First-principles data

Task: estimate the HISS + one-dimensional multiphonon theory with HSE06 coupling result for Ir_{Zr} in baddeleyite (zirconia) (μ_tot(q = +1) = 2 μB, μ_tot(q = 0) = 1 μB) (remark: the spin is unsure; the host also self-traps holes; from an extrapolated curve; depends on where the coupling is taken; such values missed their lab check badly, and real capture can be far faster).
Answer: σ_p (direct multiphonon, 300 K, q = 0) 3.8e-19 cm²

Task: estimate the HSE06 + one-dimensional multiphonon theory result for the (Mg_{Si}–Mg_{Si}) defect complex in 4H-silicon carbide (space group P6_3mc) (h and k Si sites, moment 5 μB for q = +1 and 4 μB for q = 0, metastable structure for q = 0) (remark: the spin is unsure; from an extrapolated curve; such values missed their lab check badly, and real capture can be far faster).
Answer: σ_p (direct multiphonon, 300 K, q = 0) 1.1e-14 cm², σ_p (direct multiphonon, 150 K, q = 0) 1.6e-14 cm², σ_p (direct multiphonon, 450 K, q = 0) 8.4e-15 cm², direct multiphonon rate coefficient for hole capture at T = 300 K into the defect with initial charge q = 0 9.9e-08 cm³/s and thermal activation energy of σ_p near 300 K, hole capture by the defect in charge state 0 -0.02 eV

Task: estimate the r2SCAN + one-dimensional multiphonon theory with HSE06 coupling result for the (Sn_{Si}–S_{O}) defect complex in low quartz (silica) (μ_tot(q = +1) = 1 μB, μ_tot(q = 0) = 0 μB) (remark: from an extrapolated curve; depends on where the coupling is taken; such values missed their lab check badly, and real capture can be far faster).
Answer: σ_p (direct multiphonon, 300 K, q = 0) 2.7e-15 cm²